[a learned potential] tetragonal ZrNi2Si2 in No. 139: ΔE from this crystal to the lowest-energy alternative found by structure search (both optimized with a machine-learned interatomic potential) = 20 meV atom⁻¹